Simulation summary

Within PBEsol, rhombohedral LaIn2ScO6 in R3 is found to have a ΔE_mix vs. R3 In3ScO6 and R3 La3ScO6 of -2.609 meV atom⁻¹.